Computed values

a Pca2_1 Hf0.5Zr0.5O2 (111) slab in vacuum (8 cation layers) (polar axis c, Hf and Zr in alternate planes, with 4 H2O taken up on each face and 1 × (H⁺ taken off on the positive face and H⁺ added on the negative face) per 45 Å² cell) was studied in r2SCAN+rVV10 (remark: not checked against measurements), where its average Bader charge on the cations of cation plane 7, counting from the surface with positive polarization charge equals 2.67 e and its average Bader charge on the cations of cation plane 8, counting from the surface with positive polarization charge equals 2.67 e. Within transition-state theory on optB88-vdW//r2SCAN+rVV10, the reaction Ru(tmm)(CO)3 → Ru(tmm)(CO)2* + CO* (Ru(tmm)(CO)3 = tricarbonyl(trimethylenemethane)ruthenium) at a full inhibitor layer of aniline (bound by aniline → C6H6N* + H*; 4.5 per nm²) on pristine C54-TiSi2(001) (1.57 nm² cell, gas at 10 Pa) (remark: not checked against measurements; from a constrained structure, not a true saddle; the final products' energy is unknown; the inhibitors move aside, over an unknown barrier; the slab has a lower form; with estimated vibrations) is found to have a log10 of the net turnover frequency in s⁻¹ at 150 °C, neglecting competing reactions of -55.1, a log10 of the net turnover frequency in s⁻¹ at 250 °C, neglecting competing reactions of -45.0 and a log10 of the net turnover frequency in s⁻¹ at 350 °C, neglecting competing reactions of -38.1. an unsupported (-111) nanosheet comprising 4 cationic layers of m-ZrO2 (P21/c) (bare) was studied in r2SCAN+rVV10 (remark: not checked against measurements), where its ECN of cation layer 1 from each surface, averaged over the two sides equals 5.8 and its ECN of cation layer 2 from each surface, averaged over the two sides equals 6.8. Within LDA, magnesium-doped wurtzite ZnO (16.7% of cation sites) ((0001) film at -1% biaxial strain, one quasi-random Zn40Mg8O48 cell, uniform polarization reversal through the layered hexagonal structure) (remark: not checked against measurements) is found to have a transition-state energy for polarization switching, relative to the initial polar state of 297.3 meV per formula unit and an energy of the switched state relative to the initial state, with the dopant sites unchanged of -0.1 meV per formula unit. Within scalar-relativistic ωB97M-V, an isolated neutral S–Te atom pair (lowest electronic state found, classical scattering by the repulsive part of the potential, by centre-of-mass energy) (remark: not checked against measurements) is found to have a momentum-transfer cross section at 100 eV of 4.45 Å², a momentum-transfer cross section at 300 eV of 2.63 Å² and a momentum-transfer cross section at 1000 eV of 1.35 Å². The Al_Ga–V_Ga center in gallium(III) nitride (charge 0, spin 3/2, about Cs symmetry, nucleus: N with 3 Ga at 1.91 to 1.92 Å, 3.49 Å from the atom with the most spin) was studied in HSE06, where its local p-channel spin population (PAW-sphere projection) equals 0.449 electrons. gaseous Rh(PMe3)⁻ (singlet, anion of: (trimethylphosphine)rhodium) was studied in B2GP-PLYP-D3(BJ)//ωB97X-D3(BJ) (remark: more diffuse functions might bind the anion more; the ion is at best metastable), where its electronic energy of the triplet state with respect to the singlet state equals 0.65 eV. Within r2SCAN, indium-doped wurtzite GaN (25% of cation sites) (stress-free, one quasi-random Ga36In12N48 cell) (remark: not checked against measurements) is found to have a v_L along c at constant D of 7.36 km/s. Within r2SCAN+rVV10//rev-vdW-DF2, the reaction Ti(N(CH3)2)Cp(NH)* → Ti(N(CH3)2)CpN* + H* on N/Ti-terminated TiN(100) (remark: this method puts whole depositions too far uphill) is found to have a reaction energy with each species adsorbed separately of 0.81 eV. Within transition-state theory on optB88-vdW//r2SCAN+rVV10, the reaction Hf(NMe2)4 → HfC8H24N4(H)* (in which the surface's O-H bond parts, with what it took from the surface in brackets; Hf(NMe2)4 = tetrakis(dimethylamido)hafnium) at a full inhibitor layer of pivalic acid (bound by tBuCOOH + OH* → C5H9O2* + H2O; 3.3 per nm²) on amorphous HfO2 with 6.7 OH/nm² (1.19 nm² cell, gas at 10 Pa) (remark: not checked against measurements; an unconfirmed saddle; one patch of a glass that a learned potential made; with estimated vibrations) is found to have a base-10 logarithm of the unimolecular rate constant from the adsorbed state in s⁻¹ at 250 °C of -7.0. A Pt atom (in C8H13Pt; bonded to 7 C, and to Si of the surface) of reacted Pt(MeCp)Me3 (split into C8H13Pt (on Si) and CH3 (on Si)) on NiSi(010) (clean surface, Pnma indexing, b = shortest axis) (coverage 0.89 per nm²) was studied in RPBE ΔSCF on r2SCAN+rVV10 geometries (remark: its lab check passed, but had no case like this; the thin slab distorts; the surface is metastable, as it has a lower form; its calibration, in a metal, may not carry over; other products may be lower; less sure for a transition metal in a compound), where its Pt 4f7/2 XPS peak position on a Fermi-referenced binding-energy scale calibrated with one measured line equals 73.10 eV. Within r2SCAN with semicore states, an In atom (bonded to 5 O at 2.04 to 2.17 Å) in amorphous oxide with a metal composition of In:Ga:Zn = 3:1:2 (defect-free, quenched sample 2) (remark: such values missed their lab check, which had only other elements; a learned potential made the glass) is found to have a ¹¹⁵In NMR quadrupolar coupling parameter C_Q of -197 MHz.